DFT results

crystal	space group	case	functional	remark	relative enthalpy ΔH vs. the R-3m polymorph [meV per atom]
L12 TaCo3	Pm-3m	at 5 GPa	LDA	doubtful: it includes the strain energy of another functional's geometry	5.19
trigonal NiCl2	P-3m1	at 3 GPa	SCAN	doubtful: it includes the strain energy of another functional's geometry	4.58
orthorhombic ordered Hf0.5Ti0.5Se2	Cmmm	at 6 GPa	LDA	doubtful: it includes the strain energy of another functional's geometry	-35.78
CuAu-ordered Ga0.5Al0.5N	-	at 12 GPa	WC	doubtful: it includes the strain energy of another functional's geometry	-138.1
wurtzite GaSb	P6_3mc	at 2 GPa	GGA-PBEsol	-	-204.6